Crystal, Case, Functional, Remark, Vertical level above valence band of amorphous In3GaZn2O8 (charge +1 to +2) [eV], Relaxation energy after the vertical transition (charge +1 to +2) [eV], Mass-weighted displacement ΔQ between the charge states (+2/+1) [amu^½ Å]
an O vacancy near the interface of amorphous Al2O3 on amorphous In3GaZn2O8, "6.8 Å into the amorphous In3GaZn2O8 from interface 1, at a site bonded to 1 Ga + 1 In + 2 Zn", HSE06 hybrid DFT, one site in one model; one charge is only metastable; the glass itself may hold the carrier; includes a wider rearrangement of the stack; not converged with the cell's size; an unsure charge correction; a lower structure may be missing; this method missed its lab check; includes rebonding, 0.83, 1.69, 13.6